Calculations on tetragonal Ba1 Eu2 O5 Pt1 (space group P4̄b2) (at 300 K) with r2SCAN meta-GGA yield a third- to second-order force ratio F3/F2 in percent at classical thermal displacements of 17, a four-phonon share of heat-carrying phonon scattering in per cent of 11 and a percentage of lattice thermal conductivity from wave-like tunnelling of 21.
With r2SCAN meta-GGA, we obtain for monoclinic Ag2 Bi1 La1 S4 (space group P2/m) a centre of the most intense infrared absorption band of 121 1/cm, a highest infrared intensity among the vibrational modes of 988 km/mol, a summed IR intensity ΣI_IR of 4779 km/mol and a frequency of the highest polar LO mode of 260 1/cm.
Calculations on tetragonal Ag1 Al4 Au3 Y2 (space group P4̄m2) with r2SCAN meta-GGA yield a plasma frequency of 5.4 eV, an rms Fermi velocity √⟨v_F²⟩ of 0.72 ×10⁶ m/s, a N(EF) for both spins of 0.42 per eV per atom, an electron–phonon coupling constant λ of 0.40, a transport electron-phonon coupling constant of 0.43 and a phonon energy at 50% of the integrated transport EPC strength λtr of 12 meV.
With r2SCAN with spin–orbit coupling, we obtain for orthorhombic germanium diarsenide (space group Pbam) (remark: The undoped crystal's own electrons and holes change the coefficient by 10 μV/K or more up to 10¹⁸ per cm³ at 900 K, and the second set's often at heavier doping and lower temperature too. Those values hang on the gap, and on giving electrons and holes the same relaxation time. r2SCAN usually makes a gap too narrow. HSE06 gives these bands a gap of 1.24 eV) a σaa/τ at zero doping and T = 600 K of 0.00042 ×10¹⁸ per Ω m s, a σaa/τ at zero doping and T = 900 K of 0.016 ×10¹⁸ per Ω m s, an intrinsic b-axis conductivity normalised by the relaxation time τ at 600 K of 0.00042 ×10¹⁸ per Ω m s, an intrinsic b-axis conductivity normalised by the relaxation time τ at 900 K of 0.020 ×10¹⁸ per Ω m s, an intrinsic c-axis conductivity normalised by the relaxation time τ at 600 K of 0.00096 ×10¹⁸ per Ω m s and an intrinsic c-axis conductivity normalised by the relaxation time τ at 900 K of 0.045 ×10¹⁸ per Ω m s.
With r2SCAN with spin–orbit coupling, we obtain for monoclinic Ag1 La3 O6 (space group P2/m) (remark: The undoped crystal's own electrons and holes change the coefficient by 10 μV/K or more up to 10¹⁸ per cm³ at 900 K, and the second set's often at heavier doping and lower temperature too. Those values hang on the gap, and on giving electrons and holes the same relaxation time. r2SCAN usually makes a gap too narrow. HSE06 gives these bands a gap of 2.47 eV) an intrinsic Seebeck coefficient at 900 K with DOS scattering of -655 μV K⁻¹.
With r2SCAN meta-GGA, we obtain for orthorhombic Cd1 Cu2 S4 Si1 (space group Pmn2₁) an averaged LO-phonon energy ELO of 33 meV.
With r2SCAN+U, we obtain for orthorhombic F2 Mn3 O4 Si1 (space group Pnma) a net spin moment of 0.00 Bohr magnetons per atom.
Calculations on orthorhombic Bi1 Cd1 Cl1 S2 (space group Pnma) with r2SCAN meta-GGA yield a frequency of the highest polar LO mode of 315 1/cm.
With r2SCAN and r2SCAN+rVV10, we obtain for cubic cesium antimonide a static dielectric constant of 16.1.
Calculations on CB electrons in rock-salt scandium arsenide (space group Fm3̄m) with r2SCAN with spin–orbit coupling (remark: The undoped crystal's own electrons and holes change the coefficient by 10 μV/K or more up to 10²¹ per cm³ at 300 K, up to 10²¹ at 600 K and up to 10²¹ at 900 K, and the second set's often at heavier doping and lower temperature too. Those values hang on the overlap, and on giving electrons and holes the same relaxation time. r2SCAN can close a real gap. HSE06 gives these bands no gap) yield an absolute Seebeck coefficient S(T = 300 K) at doping level N = 1e+18 cm⁻³ of -5 μV K⁻¹, an absolute Seebeck coefficient S(T = 300 K) at doping level N = 1e+19 cm⁻³ of -5 μV K⁻¹, an absolute Seebeck coefficient S(T = 300 K) at doping level N = 1e+20 cm⁻³ of -5 μV K⁻¹ and an absolute Seebeck coefficient S(T = 300 K) at doping level N = 1e+21 cm⁻³ of -8 μV K⁻¹.
With r2SCAN with spin–orbit coupling, we obtain for electrons in Mg4B6O12S (space group I-43m) an absolute Seebeck coefficient S(T = 900 K) at doping level N = 1e+18 cm⁻³ of -550 μV K⁻¹, an absolute Seebeck coefficient S(T = 900 K) at doping level N = 1e+19 cm⁻³ of -353 μV K⁻¹ and an absolute Seebeck coefficient S(T = 900 K) at doping level N = 1e+20 cm⁻³ of -169 μV K⁻¹.
Calculations on orthorhombic potassium beryllium oxalate (space group Pnma) (at 300 K) with r2SCAN meta-GGA yield a phononic part of the thermal conductivity for heat flow along the crystallographic a axis of 0.80 W/m-K, a b-direction phonon thermal conductivity kph of 0.93 W/m-K and a lattice thermal conductivity κl in the c direction of 1.1 W/m-K.
Calculations on hole transport in trigonal Bi2 Li3 Sm1 (space group P3̄m1) with HSE06 hybrid DFT yield an absolute Seebeck coefficient S(T = 900 K) at doping level N = 1e+18 cm⁻³ of -4 μV K⁻¹, an absolute Seebeck coefficient S(T = 900 K) at doping level N = 1e+19 cm⁻³ of 9 μV K⁻¹ and an absolute Seebeck coefficient S(T = 900 K) at doping level N = 1e+20 cm⁻³ of 86 μV K⁻¹.
With r2SCAN+rVV10, we obtain for I-copper tungsten sulfide (at 300 K) a median group velocity of heat-carrying phonons along the direction of highest thermal conductivity of 1.9 km/s and a median phonon scattering time for heat-carrying modes in the direction of best heat conduction of 20 ps.
Calculations on orthorhombic potassium tetracyanoplatinate(II) (space group Pccn) with r2SCAN meta-GGA yield a centroid of the K-projected phonon DOS of 110 1/cm, a centroid of the Pt-projected phonon DOS of 118 1/cm, a centroid of the C-projected phonon DOS of 729 1/cm and a centroid of the N-projected phonon DOS of 516 1/cm.
Calculations on AuIn5Te8 (space group C2) (at 600 K) with r2SCAN+rVV10 yield a phononic part of the thermal conductivity for heat flow along the crystallographic a axis of 0.45 W/m-K, a b-direction phonon thermal conductivity kph of 0.40 W/m-K and a lattice thermal conductivity κl in the c direction of 0.46 W/m-K.
Calculations on triclinic Ba2 O3 Pb1 (space group P1̄) (at 300 K) with r2SCAN meta-GGA yield a wavenumber below which modes carry 50% of the heat in a polycrystal with 100 nm grains of 37 1/cm and a wavenumber below which modes carry 90% of the heat in a polycrystal with 100 nm grains of 170 1/cm.
When LiTaO3 (R3c) is measured, the electronic permittivity is 4.53 (single crystal, along c, 300 K, infrared reflectivity fit), the refractive index is 2.18 and the size of the birefringence is 0.002 (stoichiometric composition). Calculations on orthorhombic lithium tantalate (space group Cmcm) with HSE06 hybrid DFT yield a high-frequency dielectric constant of 4.54, a refractive index of 2.13, a linear birefringence of 0.033, an optical reflectivity at photon energies below Eg of 0.131 and an αe of 7.00 Å³ per formula unit.
Calculations on tetragonal Cu1 Ge2 Hf1 (space group P4/nmm) with r2SCAN meta-GGA yield an upper limit of the phonon spectrum of 253 1/cm, an average phonon frequency ⟨ω⟩ of 155 1/cm, a Debye temperature θD from the average phonon frequency of 298 K, a largest phonon DOS gap of 0 1/cm, a zero-point energy of 28.9 meV atom⁻¹ and a heat capacity per unit mass at constant volume and 298 K of 0.245 kJ/(kg K).
Calculations on monoclinic H8 K1 N4 Y1 (space group C2/c) with r2SCAN meta-GGA (remark: has imaginary modes) yield a minimum phonon frequency (negative if imaginary) of -98 1/cm and an upper limit of the phonon spectrum of 3505 1/cm.
Calculations on tetragonal As1 Ba1 Ga1 Ir2 (space group I4mm) with r2SCAN meta-GGA yield a phonon energy at which the cumulative resistivity at 77 K reaches 50% of its total of 9.1 meV.
With r2SCAN with spin–orbit coupling, we obtain for hole transport in orthorhombic Ge2 Mg6 Si1 (space group Immm) (remark: The undoped crystal's own electrons and holes change the coefficient by 10 μV/K or more up to 10¹⁹ per cm³ at 600 K and up to 10²⁰ at 900 K, and the second set's often at heavier doping and lower temperature too. Those values, of which some even have their sign reversed, hang on the gap, and on giving electrons and holes the same relaxation time. r2SCAN usually makes a gap too narrow. HSE06 gives these bands a gap of 0.47 eV) an absolute Seebeck coefficient S(T = 900 K) at doping level N = 1e+18 cm⁻³ of -19 μV K⁻¹, an absolute Seebeck coefficient S(T = 900 K) at doping level N = 1e+19 cm⁻³ of 146 μV K⁻¹, an absolute Seebeck coefficient S(T = 900 K) at doping level N = 1e+20 cm⁻³ of 287 μV K⁻¹ and an absolute Seebeck coefficient S(T = 900 K) at doping level N = 1e+21 cm⁻³ of 125 μV K⁻¹.
With r2SCAN meta-GGA, we obtain for orthorhombic Mg1 O6 Pt3 (space group Cmmm) a single-axis rms displacement u_rms (Mg, 298 K) of 0.090 Å, a single-axis rms displacement u_rms (Pt, 298 K) of 0.050 Å and a single-axis rms displacement u_rms (O, 298 K) of 0.066 Å.
With r2SCAN meta-GGA, we obtain for rhombohedral Ba3 O6 Rh1 Sc1 (space group R3̄c) a frequency of the highest polar LO mode of 597 1/cm.
Experiment gives PbTiO3 (P4mm) a thermal conductivity of 2 W/(m K) (single crystal). Calculations on monoclinic lead titanate (space group P2₁/m) (at 300 K) with r2SCAN meta-GGA yield a phononic part of the thermal conductivity for heat flow along the crystallographic a axis of 2.1 W/m-K, a b-direction phonon thermal conductivity kph of 3.9 W/m-K and a lattice thermal conductivity κl in the c direction of 1.5 W/m-K.
With r2SCAN with spin–orbit coupling, we obtain for CB electrons in monoclinic F8 O2 Sr1 V2 (space group C2/m) (remark: The electrons are so heavy that they may hop rather than move in bands, which the calculation assumes) an absolute Seebeck coefficient S(T = 900 K) at doping level N = 1e+18 cm⁻³ of -849 μV K⁻¹, an absolute Seebeck coefficient S(T = 900 K) at doping level N = 1e+19 cm⁻³ of -651 μV K⁻¹, an absolute Seebeck coefficient S(T = 900 K) at doping level N = 1e+20 cm⁻³ of -452 μV K⁻¹ and an absolute Seebeck coefficient S(T = 900 K) at doping level N = 1e+21 cm⁻³ of -251 μV K⁻¹.
With HSE06 with spin–orbit coupling, we obtain for hole transport in trigonal Ca1 Mg2 P2 (space group P3̄m1) an absolute Seebeck coefficient S(T = 900 K) at doping level N = 1e+18 cm⁻³ of 649 μV K⁻¹, an absolute Seebeck coefficient S(T = 900 K) at doping level N = 1e+19 cm⁻³ of 453 μV K⁻¹, an absolute Seebeck coefficient S(T = 900 K) at doping level N = 1e+20 cm⁻³ of 269 μV K⁻¹ and an absolute Seebeck coefficient S(T = 900 K) at doping level N = 1e+21 cm⁻³ of 126 μV K⁻¹.
Calculations on CB electrons in cubic Ga7 Pd3 (space group Im3̄m) with r2SCAN with spin–orbit coupling (remark: The undoped crystal's own electrons and holes change the coefficient by 10 μV/K or more up to 10²¹ per cm³ at 300 K, up to 10²¹ at 600 K and up to 10²¹ at 900 K, and the second set's often at heavier doping and lower temperature too. Those values, of which some even have their sign reversed, hang on the overlap, and on giving electrons and holes the same relaxation time. HSE06 gives these bands no gap) yield an absolute Seebeck coefficient S(T = 300 K) at doping level N = 1e+18 cm⁻³ of 2 μV K⁻¹, an absolute Seebeck coefficient S(T = 300 K) at doping level N = 1e+19 cm⁻³ of 2 μV K⁻¹, an absolute Seebeck coefficient S(T = 300 K) at doping level N = 1e+20 cm⁻³ of 3 μV K⁻¹ and an absolute Seebeck coefficient S(T = 300 K) at doping level N = 1e+21 cm⁻³ of 3 μV K⁻¹.
Calculations on LaSnSbO6 (space group P312) with r2SCAN meta-GGA yield an rms deviation of oxygen atoms from their equilibrium positions along one axis at 0 K of 5.6 pm, an rms deviation of oxygen atoms from their equilibrium positions along one axis at room temperature of 8.6 pm, an rms deviation of tin atoms from their equilibrium positions along one axis at 0 K of 3.1 pm, an rms deviation of tin atoms from their equilibrium positions along one axis at room temperature of 6.7 pm, an rms deviation of antimony atoms from their equilibrium positions along one axis at 0 K of 3.0 pm and an rms deviation of antimony atoms from their equilibrium positions along one axis at room temperature of 6.4 pm.
Calculations on defect chalcopyrite zinc aluminum selenide with r2SCAN meta-GGA yield a static dielectric constant of 8.3.
With r2SCAN and r2SCAN+rVV10, we obtain for monoclinic O5 Pt1 Se2 (space group C2/c) a frequency of the highest polar LO mode of 817 1/cm.
With r2SCAN+rVV10, we obtain for antiperovskite Sr₃SnO (at 300 K) a third- to second-order force ratio F3/F2 in percent at classical thermal displacements of 14, a four-phonon share of heat-carrying phonon scattering in per cent of 13 and a percentage of lattice thermal conductivity from wave-like tunnelling of 4.